Formula  Case  Functional  Remark  Displacement field D in the middle of the film [μC/cm2]
short-circuited thin-film capacitor of (001)-oriented P4mm KNbO3 contacted by the LaO planes of two LaNiO3(001) electrodes  17 cation planes thick, ending in NbO2, cubic perovskite LaNiO3 strained to fit the film, started as one domain, polarity named as it started  r2SCAN+rVV10  not checked against measurements; the film split into two opposed domains, so its polarization and field are only means; sensitive to the k-mesh; carriers spilled into the film in r2SCAN+rVV10, so barriers and fields reflect a pinned band edge, not the interface; rough, as the potential in the film isn't linear  15.4